DFT results

1. In2PI (P-6m2), at 4 GPa: rev-vdW-DF2 length of lattice vector a 3.976 Å, c-axis length 17.48 Å, calculated density 5.376 g/cc, average nearest-neighbour interatomic distance 2.770 Å, minimum first-shell distance around I 3.047 Å, largest I–ligand distance in the first coordination shell 3.047 Å